DFT results

We ran PET-OMat-S (machine-learned potential) on Cu₂MgSiS₂Se₂ (110) (Fmm2, orthorhombic) (13.8 Å thick) and found that its surface energy per unit area is 0.58 J m-2.

We ran r2SCAN+SOC on the (10-10) surface of Ca2Mg6Y (P6/mmm) (7.9 Å film) (remark: doubtful: it includes the strain energy of another functional's geometry) and found that its surface energy per unit area is 0.73 J m-2.

We ran DFT (r2SCAN) on Sn at the In position (SnIn) in In₃Sc₁₀Te₃ (P6̄2m, hexagonal) (1 of 6 replaced) and found that its cell parameter a is 8.448 angstrom, its c is 5.993 angstrom, its average distance from the dopant site to its 11 nearest neighbors is 3.141 angstrom and its ΔV_atom/V_atom is -0.107 %.

We ran vdW-DF-C09 on SrPtAl6 (P4/mmm) and found that its near-Fermi-level density of states (DOS, window half-width ≈ 0.4 eV) is 0.295 states/eV per atom.

We ran mBEEF on GaCoRuSi (F4̄3m, cubic) and found that its near-Fermi-level density of states (DOS, window half-width ≈ 0.4 eV) is 0.431 states/eV per atom.

We ran DFT (LDA) on a neutral vacant Ag site (VAg) (8-fold site) in AlGa₄Ag₃Ca₂ (P4̄m2, tetragonal) (30-atom supercell, elemental reference states) (remark: doubtful: it includes the strain energy of another functional's geometry) and found that its defect formation enthalpy ΔHf is 1.50 eV.

When CsPdBr3 (C2/c) is calculated with N12 (remark: doubtful: it includes the strain energy of another functional's geometry), the heat of formation is -0.90 eV atom⁻¹.

We ran hybrid DFT (HSE06) on a neutral Ge vacancy (site 6 of 7) in SnGe7SeTe7 (P1) (32-atom cell) and found that its calculated maximum bandgap in the neighbourhood of the Fermi energy is 0.256 eV and its calculated gap between the highest occupied and lowest unoccupied levels is 0.000 eV.

We ran DFT (r2SCAN) on a neutral Cr-on-Ti antisite in Cr2TiHf2N5 (R-3m) (40-atom cell) and found that its average outward displacement of the defect's nearest neighbors is -0.019 angstrom and its max. displacement of host atoms is 0.025 angstrom.

When Ga at the vanadium position (Ga_{V}) in scheelite VScO₄ (1 of 8 replaced) is calculated with DFT (r2SCAN), the total spin moment ms of the cell is 2 μ_B and the highest spin magnetic moment among all atomic sites is 0.308 μ_B.

When NbZr₃N₃ (110) (Cmcm, orthorhombic) (12.6 Å thick) is calculated with hybrid DFT (HSE06), the calculated E_gap is 0.00 eV.

When a neutral vacant K site (Va_{K}) in VAgK₂Cl₆ (P3̄m1, trigonal) (30-atom supercell, elemental reference states) is calculated with SevenNet-0 (machine-learned potential), the defect formation enthalpy ΔHf is 3.12 eV.

We ran DFT (r2SCAN) on Cd substituting for Al in Sc2RuAl3 (P63/mmc) (5.56% Cd) (remark: doubtful: the average over energy may be far from the value at the Fermi level itself, and can even change the other way) and found that its near-Fermi-level density of states (DOS, window half-width ≈ 0.4 eV) is 0.581 states/eV per atom.

We ran DFT (r2SCAN) on LaCuS2 (P3m1) and found that its cell parameter a is 4.104 angstrom, its c is 6.240 angstrom, its crystal density is 4.863 g/cm³, its mean nearest-neighbor separation is 2.460 angstrom and its minimum distance between any two atoms is 2.284 angstrom. Measurements on LaCuS2 (monoclinic, P21/c) find a density of 5.29 g/cm³ (single crystal, directly measured density).

We ran DFT (r2SCAN) on Ta₂TiZr₃Ge₄ (Amm2, orthorhombic) and found that its mean Zr–neighbor distance (6 nearest neighbors) is 2.790 angstrom.

We ran PBEsol+DMFT on NiY₂P (Amm2, orthorhombic) and found that its max. long-lived d moment (PM state) is 0.043 μ_B, its largest instantaneous d-shell magnetic moment is 1.021 μ_B and its ratio of the quasiparticle effective mass to the band mass is 1.076.

When Ge₅Si (P6̄2m, hexagonal) is calculated with DFT (PBEsol), the heat of formation is 0.02 eV atom⁻¹.

When InCr₂Cl₆ (112̄0) (P3̄1m, trigonal) (12.4 Å thick) is calculated with r2SCAN+rVV10, the highest spin magnetic moment among all atomic sites is 3.497 μ_B.

When a neutral vacant Zr site (VZr) in Pt₂Zr₂Mg (P4/mbm, tetragonal) (30-atom supercell, elemental reference states) is calculated with hybrid DFT (HSE06) (remark: doubtful: it includes the strain energy of another functional's geometry), the defect formation enthalpy ΔHf is 3.78 eV.

We ran hybrid DFT (HSE06) on Ti substituting for V in VIr2Co (P4/mmm) (1 in 8) and found that its near-Fermi-level density of states (DOS, window half-width ≈ 0.4 eV) is 0.345 states/eV per atom.

We ran hybrid DFT (HSE06) on a neutral La interstitial in LaSc3Zn4 (P4/mmm) (32-atom cell, from the pure elements) (remark: doubtful: it includes the strain energy of another functional's geometry) and found that its defect formation enthalpy ΔHf is 3.97 eV.

When Ga₂Al₃Zn₃ (R3̄m, rhombohedral) is calculated with HISS (remark: doubtful: it relaxed to a cell whose proportions differ from the given one's by over 8%), the calculated E_gap is 0.00 eV.

When Pt₃Rh₂ (001) (I4/mmm, tetragonal) (9.7 Å thick) is calculated with PBEsol+DMFT, the max. long-lived d moment (PM state) is 0.259 μ_B, the largest instantaneous d-shell magnetic moment is 1.312 μ_B and the ratio of the quasiparticle effective mass to the band mass is 1.163.

When Te at the S position (TeS) (next to 1 Ag and 3 In) in InAgS₂ (Pmn2₁, orthorhombic) (1 of 16 replaced) is calculated with DFT (PBEsol), the substitution energy E_sub is 0.55 eV.

We ran r2SCAN+D3(BJ)-ATM on Zn₂Rh₂Y (101) (P4/mbm, tetragonal) (11.2 Å thick) and found that its work function is 3.37 eV.

We ran DFT (r2SCAN) on a (110)-oriented film of NiRh₅ (around 8 Å thick, {100} surface in the parent cubic setting, substitutional Co on the outermost Ni sites) and found that its calculated E_gap is 0.00 eV.

We ran PET-OMat-S+D3(BJ) (machine-learned potential) on SrRbSb (100) (P4/nmm, tetragonal) (14.0 Å thick) and found that its surface energy per unit area is 0.45 J m-2.

When a sheet of Li2SeI6 (R-3) (2 layers) is calculated with r2SCAN+D4, the EA is 4.58 eV.

When Sn at the Ti position (SnTi) in 1T-TiS₂ (1 of 9 replaced) is calculated with r2SCAN+D3(BJ), the calculated gap between the highest occupied and lowest unoccupied levels is 0.181 eV and the calculated maximum bandgap in the neighbourhood of the Fermi energy is 0.205 eV. As measured, undoped TiS2 (C6 (CdI2 type), P-3m1) has an optical gap of 0.7 eV (298 K, near-stoichiometric, slightly Ti-rich).

When a neutral vacant S site (VS) in UPS (P4/nmm, tetragonal) (supercell size: 24 atoms) is calculated with hybrid DFT (HSE06), the total spin moment ms of the cell is 19.59 μ_B and the highest spin magnetic moment among all atomic sites is 2.207 μ_B.

We ran PBEsol+DMFT on the (10-10) surface of Zr3Co2PtAl3 (P-62m) (6.0 Å film) and found that its calculated E_gap is 0.00 eV.

When Al₃AgNi (112̄0) (R3m, rhombohedral) (5.7 Å thick) is calculated with HSE12s (remark: doubtful: it includes the strain energy of another functional's geometry), the surface energy per unit area is 1.12 J m-2.